First-principles data

## CuZnAlBi₂ (Pmmm)
r2SCAN meta-GGA results
formation energy: 0.34 eV/atom

## Li₃SbO₄ (lithium orthoantimonate) (I4/mmm)
DFT (PBE) results
formation energy: -1.71 eV/atom

## RbScNb₂O₆ (I4̄2m)
MACE-MPA-0 (machine-learned potential) results
formation energy: -2.57 eV/atom

## ordered CoS₀.₅Se₀.₅ (P4mm)
rev-vdW-DF2 results
formation energy: -0.39 eV/atom

## Nb₃AsP₂ (Cm)
r2SCAN meta-GGA results
formation energy: -0.99 eV/atom

## SnSe₂ (stannic selenide) (Fd3̄m)
SCAN results
formation energy: -0.35 eV/atom
observed: SnSe2 (P-3m1): formation enthalpy = -121.34 kJ/mol, or -0.41919 eV/atom

## TaWS3Se (P3m1)
TPSS results
remark: doubtful: it includes the strain energy of another functional's geometry
formation energy: -0.82 eV/atom

## MgZrInC (P-6m2)
DFT (PBEsol) results
formation energy: -0.30 eV/atom

## MoSeTe (P3m1), ordered, space group P3m1, 7% unlike pairs
r2SCAN meta-GGA results
remark: doubtful: it includes the strain energy of another functional's geometry
formation energy: -0.49 eV/atom

## Sr2HfZrO6 (Amm2)
DFT-LDA results
formation energy: -3.72 eV/atom

## BaSrZr2Te6 (P-6m2)
PET-OMat-S (machine-learned potential) results
formation energy: -1.10 eV/atom

## TaOTe (Cmmm)
r2SCAN meta-GGA results
formation energy: -1.26 eV/atom